With r2SCAN molecular dynamics, we obtain for the recoil ejection of O from the surface of Cu2O(111) surface without adsorbates (T = 0 K, cell area A = 1.24 nm², E_recoil = 7.456 eV, outward and ⊥ surface, O bound to 4 substrate Cu atoms, height −1.14 Å relative to the topmost atom, single trajectory) a rise of the O (at 65.62 fs) of 3.52 Å and a rise of the O (at 86.62 fs) of 4.02 Å.